## TlIn2PaBr8 [P2/m]
r²SCAN + SOC results
band gap E_g including spin-orbit coupling (r2SCAN): 0.46 eV

## Zr3Cu4Al2 [C2/m]
r2SCAN results
Zr 4d orbital occupancy per atom: 3.1
occupied Zr 4d band center relative to the Fermi level: -2.01 eV
Cu 3d orbital occupancy per atom: 9.6
occupied Cu 3d band center relative to the Fermi level: -3.35 eV
Al 3p orbital occupancy per atom: 2.7
occupied Al 3p band center relative to the Fermi level: -2.47 eV

## CrFe5Al2 [I4/mmm]
r2SCAN results
remark: elastically unstable
single-crystal elastic constant C11: 281 GPa
single-crystal elastic constant C12: 7.0 GPa
single-crystal elastic constant C13: 82.8 GPa
single-crystal elastic constant C33: 229 GPa
single-crystal elastic constant C44: 68.3 GPa
single-crystal elastic constant C66: -4.5 GPa

## ScMg6Ag [P-6m2]
r2SCAN results
400–700 nm absorption cross section per volume of a sphere in water in the small-particle limit: 16 μm²/μm³
700–1350 nm absorption cross section per volume of a sphere in water in the small-particle limit: 3.2 μm²/μm³

## C22H24N4O10 [P-1]
r²SCAN+rVV10 results
C 2p orbital occupancy per atom: 2.6
C 2p-band center vs. VBM (occupied states): -5.25 eV
H 1s orbital occupancy per atom: 0.6
H 1s-band center vs. VBM (occupied states): -5.60 eV
O 2p orbital occupancy per atom: 4.7
O 2p-band center vs. VBM (occupied states): -3.88 eV

## Zn2Sc2O5 [R3m]
r2SCAN results
m_n* parallel to the (001) plane: 0.52 m_0
electron effective mass along [001]: 46 m_0

## ScZrPdIn [P4mm]
r2SCAN results
400–700 nm absorption cross section per volume of a sphere in water in the small-particle limit: 18 μm²/μm³
700–1350 nm absorption cross section per volume of a sphere in water in the small-particle limit: 6.2 μm²/μm³

## YTiRuSi2 [I-4m2]
r2SCAN results
remark: metallic, and in good metals electrons carry most of the heat
Pugh's ratio B/G: 2.41
longitudinal speed of sound: 6.29 km s⁻¹
transverse speed of sound: 3.25 km s⁻¹
average elastic wave velocity v_m: 3.64 km s⁻¹
Debye temperature θ_D: 420 K
lower limit of lattice thermal conductivity: 1.1 W m⁻¹ K⁻¹